r²SCAN gives PbHgSeTe (P-6m2) (remark: doubtful: it includes the strain energy of another functional's geometry) an E<sub>form</sub> of -0.23 eV per atom.
r²SCAN+D3(BJ) predicts that Al<sub>3</sub>PdHf<sub>2</sub> (R-3m, No. 166) has a mean atomic volume of 16.7 Å^3/atom.
GGA-PBEsol gives HgCd<sub>3</sub>Zn<sub>2</sub>O<sub>6</sub> (P1, No. 1) a bulk modulus of 114 GPa.
GGA-PBEsol gives rubidium hexafluorotantalate (RbTaF<sub>6</sub>) (Fm-3m, No. 225) ([001] axis strained by +2%, remaining dimensions unchanged) (remark: without LO-TO splitting) a top zone-centre optical mode of 678 cm-1.